{"formula": "ClF3 adsorbed on bare Pt(111)", "case": "coverage 0.94 per nm², intact", "xc": "r²SCAN+rVV10", "remark": "at best metastable, as a reacted form is lower in r2SCAN+rVV10", "closest bonding distance of adsorbate Cl to surface Pt [Å]": 2.97, "largest Δr(Cl–F) upon adsorption [Å]": 0.025}